Simulation summary

With optB88-vdW//r2SCAN+rVV10, we obtain for tetrakis(dimethylamido)hafnium adsorbed on a full inhibitor layer of butanethiol (bound by BuSH → C4H9* + S* + ½ H2; 2.7 per nm²) on clean W(110) surface (1.48 nm² surface unit cell) (remark: not checked against measurements) a molecular adsorption energy (negative if bound) of -1.10 eV.

Calculations on HfCl4 adsorbed on a full inhibitor layer of benzenethiol (bound by PhSH → C6H5* + S* + ½ H2; 1.9 per nm²), less one molecule per cell, on clean Ru(0001) surface (1.57 nm² surface unit cell) with optB88-vdW//r2SCAN+rVV10 (remark: not checked against measurements) yield a molecular adsorption energy (negative if bound) of -2.37 eV.

Calculations on dicarbonyl(cyclopentadienyl)(ethyl)ruthenium adsorbed on a full inhibitor layer of acetic acid (bound by AcOH + NH2* → C2H3O2* + NH3; 4.3 per nm²) on NH₂/NH-terminated amorphous Si₃N₄ (4.3 NH₂/nm², 4.3 NH/nm²) (1.16 nm² surface unit cell) with ωB97M-V//r2SCAN+rVV10 (remark: not checked against measurements; one patch of a glass that a learned potential made; the slab has a lower form) yield a molecular adsorption energy (negative if bound) of -0.94 eV.

Calculations on MoOCl4 adsorbed on dehydrated surface of amorphous SiO₂ bearing strained, exposed Si centers and 1.4 free OH groups per square nanometer (1.45 nm² surface unit cell) with ωB97M-V//r2SCAN+rVV10 (remark: not checked against measurements; one patch of a glass that a learned potential made; the slab has a lower form) yield a molecular adsorption energy (negative if bound) of -0.88 eV.

With rev-vdW-DF2//r2SCAN+rVV10, we obtain for isopropoxodimethylaluminium adsorbed on a full inhibitor layer of acetylacetone (enol) (bound by Hacac + OH* → C5H7O2* + H2O; 3.6 per nm²) on amorphous Al₂O₃ surface bearing 7.2 OH groups per nm² (1.11 nm² surface unit cell) (remark: not checked against measurements; one patch of a glass that a learned potential made; the slab has a lower form) a molecular adsorption energy (negative if bound) of -1.43 eV.

Calculations on tetrakis(dimethylamido)hafnium adsorbed on a full inhibitor layer of butanal (bound by butanal → C4H7O* + ½ H2; 5.6 per nm²), less one molecule per cell, on TiN (100), bare (1.78 nm² surface unit cell) with optB88-vdW//r2SCAN+rVV10 (remark: not checked against measurements) yield a molecular adsorption energy (negative if bound) of -1.04 eV.

Calculations on H2 adsorbed on a full inhibitor layer of (dimethylamino)trimethylsilane (bound by SiMe3(NMe2) + H* → SiC3H9* + C2H7N; 2.5 per nm²) on amorphous HfO2 with 6.7 OH per nm² (1.19 nm² cell) with ωB97M-V//r2SCAN+rVV10 (remark: r2SCAN+rVV10 missed its lab check on layers' densities and losses; one patch of a glass that a learned potential made) yield a molecular adsorption energy (negative if bound) of -0.15 eV.

Calculations on MoO2Br2 adsorbed on a full inhibitor layer of aniline (bound by aniline → C6H6N* + ½ H2; 2.6 per nm²) on clean Mo(110) surface (1.54 nm² surface unit cell) with optB88-vdW//r2SCAN+rVV10 (remark: not checked against measurements; the adsorbed precursor has a lower state, perhaps behind a barrier; the inhibitors move aside, over an unknown barrier) yield a molecular adsorption energy (negative if bound) of -1.04 eV.